Simulation summary

compound & space group & functional & mobility of holes at 600 K by AMSET [cm²/(V s)] & peak power factor with holes at 600 K by AMSET [μW/(cm K²)] & Seebeck coefficient with 10¹⁹ holes per cm³ at 600 K by AMSET [μV/K] & peak figure of merit with holes at 600 K for an assumed lattice & mobility of holes at 600 K by AMSET along the second-best axis [cm²/(V s)] & rate at which polar phonons scatter holes in the pure crystal at 600 K [per ps] \\
\hline
K2GeSe4 & P21/c & AMSET without the carriers' screening of phonons (r2SCAN's bands fitted to HSE06's, with spin-orbit coupling) & 0.0 & 0.5 & 516 & 0.03 & 0.0 & 762.5 \\